According to HSE, a Ti_i center in Si-I (lowest-energy structure taken separately for each charge) (remark: a charge isn't stable at this strain) has a transition level above the valence band top at +2% biaxial strain in the (001) plane in the most favourable orientation (+2/+1) of -0.003 eV.
According to HSE, a P_i center in zinc-blende InP (lowest-energy structure taken separately for each charge) (remark: it may have changed its form) has a transition level above the valence band top at +2% biaxial strain in the (001) plane in the most favourable orientation (+1/0) of 0.932 eV.